Computed values

According to rev-vdW-DF2//r²SCAN+rVV10, the reaction In* + 3 F* + 2 pyridine(g) → In vacancy + InF3(py)2(g) (py = pyridine) at a top In atom (originally bonded to 6 F) on InF3(01-12) (1.17 nm² cell) (remark: not checked against measurements) has an energy of the overall reaction per atom removed of 1.74 eV.
According to ωB97M-V//r²SCAN+rVV10, the reaction Sc* + 3 F* + Al(CH3)3(g) → Sc vacancy + ScF2(CH3)(g) + AlF(CH3)2(g) at a top Sc atom (originally bonded to 5 F) on fivefold-coordinated site on ScF$_{3}$(100) (lateral cell area of 1.62 nm²) (remark: r2SCAN+rVV10 missed its lab check on which materials etch; the vacancy's form may be peculiar to r2SCAN+rVV10) has an energy of the overall reaction per atom removed of 5.90 eV.
According to rev-vdW-DF2//r²SCAN+rVV10, the reaction Hf* + 4 F* + 2 Zn(C2H5)2(g) → Hf vacancy + HfF2(C2H5)2(g) + 2 ZnF(C2H5)(g) at a top Hf atom (originally bonded to 6 F) on (100) HfF$_{4}$ (lateral cell area of 1.52 nm²) (remark: r2SCAN+rVV10 missed its lab check on which materials etch) has an energy of the overall reaction per atom removed of 4.87 eV.
According to HSE06-D3(BJ)//r²SCAN+rVV10, the etch reaction NiCl2(s) + 2 HI(g) → NiI2(g) + 2 HCl(g) of bulk crystalline NiCl$_{2}$ (R-3m) (remark: only r2SCAN+rVV10 has a lab check's verdict) has an energy of the overall reaction per atom removed of 2.08 eV.
At the ωB97M-V//r²SCAN+rVV10 level, the etch reaction AlF3(s) + C2H6(g) → AlF2(C2H5)(g) + HF(g) of bulk crystalline AlF$_{3}$ (R-3c) (remark: only r2SCAN+rVV10 has a lab check's verdict) shows an energy of the overall reaction per atom removed of 5.05 eV.
According to rev-vdW-DF2//r²SCAN+rVV10, the reaction Ca* + 2 F* + NH3(g) → Ca vacancy + CaF2(NH3)(g) at a top Ca atom (originally bonded to 7 F) on (111) CaF$_{2}$ (lateral cell area of 1.52 nm²) (remark: not checked against measurements) has an energy of the overall reaction per atom removed of 5.02 eV.
At the HSE06-D3(BJ)//r²SCAN+rVV10 level, the reaction Hf* + 4 F* + HI(g) → Hf vacancy + HfF3I(g) + HF(g) at a top Hf atom (originally bonded to already come out onto the surface, 6.3 Å from its site, and has 6 F) on fluorinated monoclinic HfO2(-111), with 18.3 F per nm² (in a rebuilt form of the surface, 1.31 nm² cell) (remark: r2SCAN+rVV10 missed its lab check on which materials etch; the surface has many rebuilt forms, and lower ones may exist; the surface is metastable, as it has a lower form) shows an energy of the overall reaction per atom removed of 2.87 eV.
According to RPBE//r²SCAN+rVV10, the reaction Hf* + 4 F* + 4 SiCl4(g) → Hf vacancy + HfCl4(g) + 4 SiFCl3(g) at a top Hf atom (originally bonded to already come out onto the surface, 6.3 Å from its site, and has 6 F) on m-HfO$_{2}$($\bar{1}$11) fluorinated to 18.3 F per nm² (surface: rebuilt, cell area: 1.31 nm²) (remark: r2SCAN+rVV10 missed its lab check on which materials etch; the surface has many rebuilt forms, and lower ones may exist; the surface is metastable, as it has a lower form) has an energy of the overall reaction per atom removed of 0.09 eV.